{"formula": "CdTe", "sg": "P6422", "xc": "r2SCAN + spin-orbit coupling", "remark": "The undoped crystal's own electrons and holes change the coefficient by 10 μV/K or more up to 10¹⁹ per cm³ at 900 K, and the second set's often at heavier doping and lower temperature too. Those values hang on the gap, and on giving electrons and holes the same relaxation time. r2SCAN usually makes a gap too narrow. HSE06 gives these bands a gap of 0.81 eV", "intrinsic carrier density at room temperature [cm⁻³]": 4.2e+13, "intrinsic carrier density at 600 K [cm⁻³]": 3.5e+16, "intrinsic carrier density at 900 K [cm⁻³]": 4.4e+17}
{"formula": "PbTe", "sg": "P63/mmc", "xc": "HSE06 + spin-orbit coupling", "intrinsic carrier density at room temperature [cm⁻³]": 2e+19, "intrinsic carrier density at 600 K [cm⁻³]": 4.2e+19, "intrinsic carrier density at 900 K [cm⁻³]": 7.7e+19}
{"formula": "Y4MgSe7", "sg": "Cm", "xc": "HSE06 + spin-orbit coupling", "intrinsic carrier density at 600 K [cm⁻³]": 1.4e+14, "intrinsic carrier density at 900 K [cm⁻³]": 1.9e+16}
{"formula": "Ag2CuTaTe4", "sg": "P-42m", "xc": "HSE06 + spin-orbit coupling", "intrinsic carrier density at 900 K [cm⁻³]": 5.8e+15}
{"formula": "Ca2As", "sg": "I4/mmm", "xc": "r2SCAN + spin-orbit coupling", "remark": "The undoped crystal's own electrons and holes change the coefficient by 10 μV/K or more up to 10²¹ per cm³ at 300 K, up to 10²¹ at 600 K and up to 10²¹ at 900 K, and the second set's often at heavier doping and lower temperature too. Those values, of which some even have their sign reversed, hang on the overlap, and on giving electrons and holes the same relaxation time. r2SCAN can close a real gap. HSE06 gives these bands a gap of 0.39 eV", "intrinsic carrier density at room temperature [cm⁻³]": 1.6e+20, "intrinsic carrier density at 600 K [cm⁻³]": 2.7e+20, "intrinsic carrier density at 900 K [cm⁻³]": 3.8e+20}
{"formula": "Sr3Al2Ge4", "sg": "C2/m", "xc": "HSE06 + spin-orbit coupling", "intrinsic carrier density at room temperature [cm⁻³]": 9.3e+18, "intrinsic carrier density at 600 K [cm⁻³]": 2.2e+19, "intrinsic carrier density at 900 K [cm⁻³]": 4.4e+19}
{"formula": "CdGaSbSe", "sg": "R3m", "xc": "r2SCAN + spin-orbit coupling", "remark": "The undoped crystal's own electrons and holes change the coefficient by 10 μV/K or more up to 10¹⁸ per cm³ at 600 K and up to 10¹⁸ at 900 K, and the second set's often at heavier doping and lower temperature too. Those values hang on the gap, and on giving electrons and holes the same relaxation time. r2SCAN usually makes a gap too narrow. HSE06 gives these bands a gap of 0.74 eV", "intrinsic carrier density at room temperature [cm⁻³]": 2.1e+14, "intrinsic carrier density at 600 K [cm⁻³]": 5.7e+16, "intrinsic carrier density at 900 K [cm⁻³]": 5.4e+17}
{"formula": "CaZnSbF", "sg": "P4/nmm", "xc": "HSE06 + spin-orbit coupling", "intrinsic carrier density at 600 K [cm⁻³]": 2.4e+16, "intrinsic carrier density at 900 K [cm⁻³]": 5.7e+17}
{"formula": "Sr6Si2NF", "sg": "Fm-3m", "xc": "HSE06 + spin-orbit coupling", "intrinsic carrier density at room temperature [cm⁻³]": 2.5e+15, "intrinsic carrier density at 600 K [cm⁻³]": 3.8e+17, "intrinsic carrier density at 900 K [cm⁻³]": 2.9e+18}
{"formula": "LaIr4B4", "sg": "P42/n", "xc": "r2SCAN + spin-orbit coupling", "remark": "The undoped crystal's own electrons and holes change the coefficient by 10 μV/K or more up to 10²¹ per cm³ at 300 K, up to 10²¹ at 600 K and up to 10²¹ at 900 K, and the second set's often at heavier doping and lower temperature too. Those values, of which some even have their sign reversed, hang on the overlap, and on giving electrons and holes the same relaxation time. r2SCAN can close a real gap. HSE06 gives these bands no gap", "intrinsic carrier density at room temperature [cm⁻³]": 3.3e+21, "intrinsic carrier density at 600 K [cm⁻³]": 3.4e+21, "intrinsic carrier density at 900 K [cm⁻³]": 3.5e+21}
{"formula": "ScAgSn", "sg": "P-62m", "xc": "r2SCAN + spin-orbit coupling", "remark": "The undoped crystal's own electrons and holes change the coefficient by 10 μV/K or more up to 10²¹ per cm³ at 300 K, up to 10²¹ at 600 K and up to 10²¹ at 900 K, and the second set's often at heavier doping and lower temperature too. Those values, of which some even have their sign reversed, hang on the overlap, and on giving electrons and holes the same relaxation time. r2SCAN can close a real gap. HSE06 gives these bands no gap", "intrinsic carrier density at room temperature [cm⁻³]": 4.7e+20, "intrinsic carrier density at 600 K [cm⁻³]": 5.4e+20, "intrinsic carrier density at 900 K [cm⁻³]": 6.6e+20}
{"formula": "Pt5InP", "sg": "P4/mmm", "xc": "r2SCAN + spin-orbit coupling", "remark": "The undoped crystal's own electrons and holes change the coefficient by 10 μV/K or more up to 10²⁰ per cm³ at 300 K, up to 10²¹ at 600 K and up to 10²¹ at 900 K, and the second set's often at heavier doping and lower temperature too. Those values, of which some even have their sign reversed, hang on the overlap, and on giving electrons and holes the same relaxation time. r2SCAN can close a real gap. HSE06 gives these bands no gap", "intrinsic carrier density at room temperature [cm⁻³]": 1.6e+21, "intrinsic carrier density at 600 K [cm⁻³]": 1.7e+21, "intrinsic carrier density at 900 K [cm⁻³]": 1.8e+21}
{"formula": "SiTe2", "sg": "I-42d", "xc": "HSE06 + spin-orbit coupling", "intrinsic carrier density at 900 K [cm⁻³]": 1.3e+16}
{"formula": "AgCuZnSnSe4", "sg": "I-4", "xc": "r2SCAN + spin-orbit coupling", "remark": "The undoped crystal's own electrons and holes change the coefficient by 10 μV/K or more up to 10¹⁸ per cm³ at 300 K, up to 10¹⁹ at 600 K and up to 10²⁰ at 900 K, and the second set's often at heavier doping and lower temperature too. Those values, of which some even have their sign reversed, hang on the gap, and on giving electrons and holes the same relaxation time. r2SCAN usually makes a gap too narrow. HSE06 gives these bands a gap of 0.75 eV", "intrinsic carrier density at room temperature [cm⁻³]": 2.3e+17, "intrinsic carrier density at 600 K [cm⁻³]": 2.5e+18, "intrinsic carrier density at 900 K [cm⁻³]": 1e+19}
{"formula": "Mg4HgS5", "sg": "R3m", "xc": "r2SCAN + spin-orbit coupling", "intrinsic carrier density at 900 K [cm⁻³]": 1.5e+15}
{"formula": "Au3SnP7", "sg": "P21/m", "xc": "HSE06 + spin-orbit coupling", "intrinsic carrier density at room temperature [cm⁻³]": 1.8e+15, "intrinsic carrier density at 600 K [cm⁻³]": 4.8e+17, "intrinsic carrier density at 900 K [cm⁻³]": 4.2e+18}
{"formula": "LaAs2", "sg": "P21/c", "xc": "HSE06 + spin-orbit coupling", "intrinsic carrier density at room temperature [cm⁻³]": 1.1e+16, "intrinsic carrier density at 600 K [cm⁻³]": 1.3e+18, "intrinsic carrier density at 900 K [cm⁻³]": 8.4e+18}
{"formula": "Na3NpO4(OH)2", "sg": "Fdd2", "xc": "r2SCAN + spin-orbit coupling", "remark": "The undoped crystal's own electrons and holes change the coefficient by 10 μV/K or more up to 10¹⁸ per cm³ at 900 K, and the second set's often at heavier doping and lower temperature too. Those values hang on the gap, and on giving electrons and holes the same relaxation time. r2SCAN usually makes a gap too narrow. HSE06 gives these bands a gap of 3.14 eV; The holes are so heavy that they may hop rather than move in bands, which the calculation assumes", "intrinsic carrier density at 900 K [cm⁻³]": 8.8e+17}
{"formula": "InMo3Se3", "sg": "P63/m", "xc": "r2SCAN + spin-orbit coupling", "remark": "The undoped crystal's own electrons and holes change the coefficient by 10 μV/K or more up to 10²⁰ per cm³ at 300 K, up to 10²⁰ at 600 K and up to 10²⁰ at 900 K, and the second set's often at heavier doping and lower temperature too. Those values, of which some even have their sign reversed, hang on the overlap, and on giving electrons and holes the same relaxation time. r2SCAN can close a real gap. HSE06 gives these bands no gap", "intrinsic carrier density at room temperature [cm⁻³]": 4.9e+19, "intrinsic carrier density at 600 K [cm⁻³]": 7.2e+19, "intrinsic carrier density at 900 K [cm⁻³]": 1.1e+20}
{"formula": "HgZnO2", "sg": "R-3m", "xc": "r2SCAN + spin-orbit coupling", "remark": "The undoped crystal's own electrons and holes change the coefficient by 10 μV/K or more up to 10¹⁸ per cm³ at 900 K, and the second set's often at heavier doping and lower temperature too. Those values hang on the gap, and on giving electrons and holes the same relaxation time. r2SCAN usually makes a gap too narrow. HSE06 gives these bands a gap of 2.28 eV", "intrinsic carrier density at 600 K [cm⁻³]": 2.9e+15, "intrinsic carrier density at 900 K [cm⁻³]": 2e+17}
{"formula": "Au2SnS3", "sg": "Cmc21", "xc": "HSE06 + spin-orbit coupling", "intrinsic carrier density at 900 K [cm⁻³]": 7.2e+14}
{"formula": "Tl4O3", "sg": "P21/m", "xc": "HSE06 + spin-orbit coupling", "intrinsic carrier density at 600 K [cm⁻³]": 4.6e+14, "intrinsic carrier density at 900 K [cm⁻³]": 4.9e+16}
{"formula": "Ta2Ni3S8", "sg": "Pbam", "xc": "HSE06 + spin-orbit coupling", "intrinsic carrier density at 600 K [cm⁻³]": 7.3e+15, "intrinsic carrier density at 900 K [cm⁻³]": 4.3e+17}
{"formula": "HfTi2Ni4Sb4", "sg": "I-42m", "xc": "HSE06 + spin-orbit coupling", "intrinsic carrier density at 600 K [cm⁻³]": 4.4e+16, "intrinsic carrier density at 900 K [cm⁻³]": 1.6e+18}
{"formula": "Ag2HgSnTe3S", "sg": "Cm", "xc": "HSE06 + spin-orbit coupling", "intrinsic carrier density at room temperature [cm⁻³]": 5.9e+14, "intrinsic carrier density at 600 K [cm⁻³]": 1.4e+17, "intrinsic carrier density at 900 K [cm⁻³]": 1.4e+18}
{"formula": "AgAuO2", "sg": "P21/c", "xc": "r2SCAN + spin-orbit coupling", "remark": "The undoped crystal's own electrons and holes change the coefficient by 10 μV/K or more up to 10¹⁹ per cm³ at 900 K, and the second set's often at heavier doping and lower temperature too. Those values, of which some even have their sign reversed, hang on the gap, and on giving electrons and holes the same relaxation time. r2SCAN usually makes a gap too narrow. HSE06 gives these bands a gap of 1.85 eV", "intrinsic carrier density at 600 K [cm⁻³]": 5.2e+16, "intrinsic carrier density at 900 K [cm⁻³]": 1.6e+18}
{"formula": "rhombohedral AgBiSe2", "xc": "r2SCAN + spin-orbit coupling", "remark": "The undoped crystal's own electrons and holes change the coefficient by 10 μV/K or more up to 10¹⁸ per cm³ at 300 K, up to 10¹⁹ at 600 K and up to 10²⁰ at 900 K, and the second set's often at heavier doping and lower temperature too. Those values hang on the gap, and on giving electrons and holes the same relaxation time. r2SCAN usually makes a gap too narrow. HSE06 gives these bands a gap of 0.38 eV", "intrinsic carrier density at room temperature [cm⁻³]": 2e+17, "intrinsic carrier density at 600 K [cm⁻³]": 6.7e+18, "intrinsic carrier density at 900 K [cm⁻³]": 3.1e+19}
{"formula": "Bi2Sn3Te2S4", "sg": "R-3m", "xc": "HSE06 + spin-orbit coupling", "intrinsic carrier density at room temperature [cm⁻³]": 4.9e+17, "intrinsic carrier density at 600 K [cm⁻³]": 5.5e+18, "intrinsic carrier density at 900 K [cm⁻³]": 1.8e+19}
{"formula": "Sr2CaAsN", "sg": "Imma", "xc": "r2SCAN + spin-orbit coupling", "remark": "The undoped crystal's own electrons and holes change the coefficient by 10 μV/K or more up to 10¹⁸ per cm³ at 900 K, and the second set's often at heavier doping and lower temperature too. Those values hang on the gap, and on giving electrons and holes the same relaxation time. r2SCAN usually makes a gap too narrow. HSE06 gives these bands a gap of 1.09 eV", "intrinsic carrier density at 600 K [cm⁻³]": 1.7e+16, "intrinsic carrier density at 900 K [cm⁻³]": 4.3e+17}
{"formula": "ScPtP", "sg": "Pnma", "xc": "HSE06 + spin-orbit coupling", "intrinsic carrier density at room temperature [cm⁻³]": 1.1e+20, "intrinsic carrier density at 600 K [cm⁻³]": 1.4e+20, "intrinsic carrier density at 900 K [cm⁻³]": 1.8e+20}
{"formula": "Bi3SbSe6", "sg": "P21/m", "xc": "HSE06 + spin-orbit coupling", "intrinsic carrier density at 600 K [cm⁻³]": 3.1e+16, "intrinsic carrier density at 900 K [cm⁻³]": 9.8e+17}
{"formula": "ZrTe5", "sg": "Cm", "xc": "HSE06 + spin-orbit coupling", "intrinsic carrier density at room temperature [cm⁻³]": 1.6e+16, "intrinsic carrier density at 600 K [cm⁻³]": 1.4e+18, "intrinsic carrier density at 900 K [cm⁻³]": 9.5e+18}